Calculated properties

Crystal	Space group	System	Method	Remark	Result
Ru2Ni2CuAl5	P2/m	-	revTPSS	-	density of states within about 0.2 eV of the Fermi level 0.339 states/eV per atom
TaSiC2	#160	-	AM05	-	density of states within about 0.2 eV of the Fermi level 0.383 states/eV per atom; mean Fermi velocity 3.739 10⁵ m/s
SnCO4	Cc	-	RPBE	doubtful: it relaxed to a cell whose proportions differ from the given one's by over 8%	computed smallest direct gap 2.344 eV
zinc-blende aluminum antimonide	-	+3% biaxial strain in the (001) plane	DFT (r2SCAN)	-	energy relative to the unstrained cell 13.70 meV/atom; mean in-plane stress, positive in tension 2.423 GPa